Simulation summary

Within AK13, MnO$_4$Zr (#14) (at 6 GPa) is found to have a net spin moment of 0.00 Bohr magnetons per atom.

Within DFT (r2SCAN), Sc8Ru6CoRh (Cmmm) is found to have a lattice parameter along the a axis of 6.369 Å, a b of 12.75 Å, a lattice parameter c of 6.391 Å, a density ρ of 7.216 g cm⁻³, an avg. NN distance r$_{NN}$ of 2.750 Å and a shortest center-to-vertex distance in the Ru coordination polyhedron of 2.742 Å.

Within DFT (LDA), Mn2MoS2Se4 (P3m1) is found to have an electronic density of states near the Fermi level (within about 0.2 eV) of 0.514 states/eV per atom, a DOS spin polarization near E$_F$ of 69.62 % and a highest spin magnetic moment among all atomic sites of 1.298 μ_B.

Within PBEsol+DMFT, B19 AuTi martensite is found to have a largest long-lived d-shell local moment in the paramagnetic state of 0.588 μ_B, a largest instantaneous d-shell magnetic moment of 1.746 μ_B and a quasi-particle mass in units of the bare band mass of 1.629.

Within DFT (PBEsol), rosiaite (O$_6$PbSb$_2$) (biaxially strained by -4.5% in the (0001) plane, cell otherwise fixed) is found to have an electron band mass of 0.38 m_e.

Fe$_2$Na$_6$O$_5$ (#8) was studied in MACE-MPA-0 (machine-learned potential) (remark: without LO-TO splitting), where its ω$_{max}$(Γ) equals 602 cm-1.

Cr$_3$MgSe$_8$V (#160) was studied in hybrid DFT (HSE06), where its calculated energy gap equals 0.00 eV.

As$_2$SbSc$_4$Se (#10) (+1.2% (001) biaxial strain) was studied in mBEEF, where its electronic density of states near the Fermi level (within about 0.2 eV) equals 0.291 states/eV per atom.

Within hybrid DFT (HSE06), Mg8Ag6AlSn (I4/mmm) is found to have an electronic density of states near the Fermi level (within about 0.4 eV) of 0.273 states/eV per atom.

Ti2Pt3S3Se7 (P3m1) (at 3 GPa) was studied in OFR2, where its calculated energy gap equals 0.00 eV.

Ba$_5$OSb$_2$Te (#123) was studied in vdW-DF3-opt1, where its calculated energy gap equals 0.50 eV.

Within hybrid DFT (HSE06), Ti5WMn4 (P4/mmm) is found to have an E$_{form}$ of 0.49 eV atom⁻¹.